Calculated properties

Task: estimate the r2SCAN+rVV10 result for the reaction Hf-O + NH3 → Hf-NH2 + H-O of one molecule with one Hf-O bond in HfSiO4 (amorphous) (at one 2.16 Å bond picked as typical, with the attacked Hf bonded to 7 O, and the leaving O to 3 Hf at angles of 90° and 147° to the bond, at the transition state) (remark: a learned potential made the glass; other bonds change too; the attacked bond doesn't fully break).
Answer: Bader effective charge of the Hf being attacked 2.62 e, atoms-in-molecules (AIM) net charge of the leaving oxygen -1.35 e, Bader charge of the molecule-derived N -1.40 e and partial charge (Bader) on the transferred H 0.64 e